Computed values

amorphous WO3 with 4.1 OH per nm² (a model of tungsten's native oxide), reaction O-H* + Hf(NMe2)4 → O-Hf(NMe2)3* + HNMe2 (Hf(NMe2)4 = tetrakis(dimethylamido)hafnium) at a full inhibitor layer of acetic acid (bound by AcOH + OH* → C2H3O2* + H2O; 3.4 per nm²), 1.46 nm² cell | HSE06-D3(BJ)//r²SCAN+rVV10 (remark: not checked against measurements; its electronic state is in doubt; may be too low, as electrons probably enter the slab's coarsely sampled conduction band; one patch of a glass that a learned potential made) | reaction energy from the separated reactants to the adsorbed products: -1.34 eV | reaction energy from the separated reactants to the separated products: -1.20 eV
amorphous SiO2 with 4.1 OH per nm², reaction [C2H3O2]* + WCl5 → Cl* + [C2H3O2]WCl4 at a full inhibitor layer of acetic acid (bound by AcOH + OH* → C2H3O2* + H2O; 3.4 per nm²), 1.45 nm² cell | optB88-vdW//r²SCAN+rVV10 (remark: not checked against measurements; one patch of a glass that a learned potential made; the slab has a lower form) | reaction energy from the separated reactants to the adsorbed products: -1.19 eV | reaction energy from the separated reactants to the separated products: -0.08 eV